| formula | symmetry | system | functional | result |
|---|---|---|---|---|
| monoclinic Li5Cu(PO4)2 | P21/m, #11 | element: O, hole: whole | r2SCAN | offset of the first spectral maximum above the first inflection 2.1 eV |
| Ti3Nb2C3N2 | R-3m | - | r2SCAN | theoretical density 6.31 g/cm^3; E_coh per atom 7.16 eV per atom; density of states at the Fermi energy 0.354 per eV per atom |
| NiZnSi | P4/nmm | - | r2SCAN | magnetic moment per atom 0.00 μB/atom |
| orthorhombic AlSi8As | Pmn21, #31 | - | r2SCAN+rVV10 | lattice thermal conductivity along the most conductive direction at 300 K (BTE, r2SCAN) 66.90 W/m·K |